Crystal, Case, Functional, Remark, Result
low-density a-InGaZnO₄ (ρ = 4.75 g/cm³), "Zn atom (bonded to 4 O; 3.76 Å from the defect) at an O vacancy (charge 0; the missing O was bonded to 2 In and 1 Ga; nearest metals Ga at 1.4 Å, In at 1.7 Å, In at 2.3 Å, Ga at 3.3 Å and Zn at 3.8 Å)", LAK on r2SCAN geometries, such values missed their lab check; a learned potential made the glass, quadrupole coupling C_Q of ⁶⁷Zn -27.0 MHz
the gas-phase dissociative electron attachment e⁻ + Al(OH2) → Al⁻ + H2O, -, CCSD(T)//ωB97X-D3(BJ), not checked against measurements; a structure keeps a stray imaginary mode; the neutral has a lower form, thermochemical threshold energy at 0 K -0.12 eV